Calculations on tantalum impurity atoms dissolved in scandium trialuminide (Al3Sc) [Pm-3m] (rich limits set by the pure elements or spontaneous vacancies, ignoring other compounds) with r2SCAN meta-GGA (remark: this method missed its lab check; this route is in doubt) yield an equilibrium activation energy of diffusion by Al vacancies, from its most stable site (Al-rich) of 5.09 eV and an equilibrium activation energy of diffusion by Al vacancies, from its most stable site (Sc-rich) of 2.31 eV.
With HSE06 on r²SCAN geometries, we obtain for an extra Co atom in amorphous SiO2 (charge 0, mean over cells' lowest sites) (remark: not checked against measurements; a learned potential made the glass) a solution energy (against a free Co atom) of -0.63 eV.
Calculations on A15 Mo3Ge [Pm-3n] with DFT (PBEsol) (remark: not checked against measurements) yield an electron-phonon coupling constant λ of 0.461, a transport electron-phonon coupling constant λ_tr of 0.443 and a logarithmic average phonon energy ω_log of 22.7 meV. In the lab, it shows an electron–phonon coupling constant of 0.46 (A15, by McMillan's formula, disordered sample, residual resistivity about 45 uohm cm, mu*=0.1).
Calculations on the aqueous conversion of [Ga(H2NSO3)(H2O)5]²⁺ (octahedral, singlet, ligand bound by 1 sulfuryl O) to [Ga(H2NSO3)(H2O)5]²⁺ (octahedral, singlet, ligand bound by 1 amide N) (ligand, in any protonation state: sulfamate) with PBE0-D3(BJ)/SMD//B3LYP-D4 with no outer waters (remark: not checked against measurements) yield a standard Gibbs energy change at 25 °C of 3.6 kJ/mol.
With RPBE, we obtain for a N interstitial in nickel (Ni) [Fm-3m] (ferromagnetic, most stable site, N next to 6 Ni) a Bader charge of N of -1.04 e, a Bader volume of N of 7.3 Å³, a magnetic moment of N of 0.02 μB and a change in total magnetic moment from the perfect crystal of -2.7 μB.
With rev-vdW-DF2, we obtain for CH3CH(CH3)CHC(CH3)CH3 adsorbed on Ru(10-11) a shortest bond from adsorbate C to surface Ru of 2.17 Å and a longest C-C bond length within the adsorbate of 1.54 Å.
With r²SCAN+rVV10, we obtain for Pca2₁ HfO2 with 9.38% Ni on cation sites, compensated by vacancies on 4.69% of O sites (stress-free, one quasi-random Hf29Ni3O61 cell, uniform polarization reversal through the tetragonal structure) (remark: this method missed its lab check; probably an upper bound; an electronic state is unsure; real films switch at far lower fields) an intrinsic coercive field from the path's steepest slope (forward) of 11.3 MV/cm and an intrinsic coercive field from the path's steepest slope (backward) of 7.1 MV/cm.
Calculations on Gd,Ce-codoped t-Hf0.5Zr0.5O2 (P42/nmc) with 6.25% Gd and 3.12% Ce on the cation sublattice and 1.56% of O sites vacant for charge compensation (stress-free, one quasi-random Zr15Hf14Gd2CeO63 cell) with DFT (PBEsol) (remark: the same calculation in r2SCAN+rVV10 missed its lab check) yield a mean static permittivity (at fixed strain) of 47.8, a lowest principal static permittivity (at fixed strain) of 24.1, a middle principal static permittivity (at fixed strain) of 47.5 and a highest principal static permittivity (at fixed strain) of 71.7.